Computed values

LaCu3Ga4O12 [No. 12] was studied in DFT-r2SCAN, where its mass density equals 5.45 g/cm³, its formation energy with respect to competing phases equals 46 meV atom⁻¹ and its cohesive energy per atom equals 4.78 eV/atom.
Mn5GaO8 [No. 119] was studied in DFT-r2SCAN, where its mass density equals 5.10 g/cm³, its cohesive energy per atom equals 5.01 eV/atom and its total DOS at the Fermi energy equals 0.213 per eV per atom.
ullmannite-type IrSbSe was studied in DFT-r2SCAN, where its mass density equals 10.80 g/cm³, its formation energy with respect to competing phases equals -120 meV atom⁻¹ and its cohesive energy per atom equals 4.61 eV/atom. In experiments on it, the density is 11.04 g/cm³ (pyrite type, 298 K, ordered, X-ray density).
Within r²SCANh, LiMgMn2Te4 [No. 82] is found to have a mass density of 4.25 g/cm³.
Within r²SCAN+rVV10, Tl7Sb6S13 [R-3] is found to have a mass density of 6.40 g/cm³, a formation energy with respect to competing phases of 33 meV atom⁻¹, a cohesive energy per atom of 3.20 eV/atom and a total DOS at the Fermi energy of 0.31 per eV per atom.
AcCdInO4 [No. 58] was studied in DFT-r2SCAN, where its mass density equals 7.91 g/cm³, its formation energy with respect to competing phases equals 89 meV atom⁻¹ and its cohesive energy per atom equals 4.89 eV/atom.
KAlCr2O8 [No. 12] was studied in DFT-r2SCAN, where its mass density equals 2.85 g/cm³, its formation energy with respect to competing phases equals -43 meV atom⁻¹ and its cohesive energy per atom equals 5.08 eV/atom.
Within r²SCAN+rVV10, BaGd2Te4 [Pnma] is found to have a mass density of 6.35 g/cm³, a formation energy with respect to competing phases of -37 meV atom⁻¹ and a cohesive energy per atom of 4.79 eV/atom.
Within DFT-r2SCAN, manganese sesquioxide [No. 14] is found to have a mass density of 4.94 g/cm³, a formation energy with respect to competing phases of 58 meV atom⁻¹ and a cohesive energy per atom of 5.01 eV/atom. Experiment gives Mn2O3 (Ia-3) a cohesive energy of 2267.9 kJ/mol (298.15 K, atomisation enthalpy at 298 K). Experiment gives Mn2O3 (phase not stated) a density of 4.9 g/cm³.
Re6PdAl3 [No. 123] was studied in DFT-PBE, where its mass density equals 14.76 g/cm³, its formation energy with respect to competing phases equals 97 meV atom⁻¹, its cohesive energy per atom equals 6.34 eV/atom and its total DOS at the Fermi energy equals 0.51 per eV per atom.
K2CoPdF6 [No. 2] was studied in r²SCAN+U, where its mass density equals 4.14 g/cm³ and its formation energy with respect to competing phases equals 5 meV atom⁻¹.
Within DFT-PBE, BaCo2N2 [I4/mcm] is found to have a mass density of 5.61 g/cm³, a formation energy with respect to competing phases of -57 meV atom⁻¹, a cohesive energy per atom of 4.87 eV/atom and a total DOS at the Fermi energy of 0.22 per eV per atom.